compound; symmetry; theory; result
Ta3GeC2; P63/mmc, #194; r²SCAN; "450 nm reflectance 59 %; 550 nm reflectance 60 %; 633 nm reflectance 61 %; 650 nm reflectance 62 %"
Ti2Nb3Ru; P63/mmc, #194; r²SCAN; "plasma energy ħω_p 3.11 eV; root-mean-square Fermi velocity 3.52 ×10⁵ m/s; λ × ρ_0 19.2 ×10⁻¹⁶ Ω m²; smallest principal plasma frequency 2.33 eV; ħω_p (max) 3.44 eV; product of bulk resistivity and mean free path (ρ_0λ) along the optimal axis 16.5 ×10⁻¹⁶ Ω m²"
Ca3BiO3Cl3; Pnma, #62; r²SCAN; energy separation between the two highest valence bands 0.00 eV
Y3Mg3PdPtCu; P-6, #174; r²SCAN; "Bader partial charge averaged over Y sites 1.58 e; Bader partial charge averaged over Mg sites 1.31 e; Bader partial charge averaged over Pd sites -2.60 e; Bader partial charge averaged over Pt sites -3.04 e; Bader partial charge averaged over Cu sites -3.04 e"